{"formula": "monoclinic Ga2O3", "case": "Fe replacing Ga paired with Be replacing Ga, net charge +1, Ga site (CN = 4) + Ga site (CN = 6), symmetry C1", "xc": "RPBE at r²SCAN's lattice", "mean distance from Be to 3 O neighbours (for the defect's Be) [Å]": 1.587}